At the PBEsol level, CsKV2N4 in F-43m shows an effective mass of electrons of 0.20 m_e. At the SCAN level, VGa2PO8 in P-4 (1:1 superlattice) shows an effective mass of electrons of 3.08 m_e. At the AM05 level, Sn2Ir2SeS in Pc (2:2 superlattice) shows an effective mass of electrons of 2.05 m_e. According to SCAN, Y2CS in R3m has an effective mass of electrons of 0.29 m_e. At the HLE16 level, CdZnMg2SSe3 in Cm (2:2 superlattice) shows an effective mass of electrons of 0.25 m_e. According to r²SCAN, K6OS2 in P-3m1 has an effective mass of electrons of 0.38 m_e. According to PBEsol, chalcopyrite ZnSiP2 has an effective mass of electrons of 0.34 m_e. Experimentally, it has an electron mass of 0.11 m_e. According to rMS-RPBEl, ZnRbAs in P63/mmc has an effective mass of electrons of 0.04 m_e.